First-principles data

Crystal, Space group, Method, Result
CuSbAsTe, R-3m, r2SCAN+rVV10, Te 5p PDOS at EF (states/eV/Te atom) 0.79
Sc3RhAl3Ge2, P-62m, DFT-r2SCAN, Sc 3d PDOS at EF (states/eV/Sc atom) 0.54; Rh 4d PDOS at EF (states/eV/Rh atom) 0.26; Al 3p PDOS at EF (states/eV/Al atom) 0.15; Ge 4s PDOS at EF (states/eV/Ge atom) 0.011; Ge 4p PDOS at EF (states/eV/Ge atom) 0.063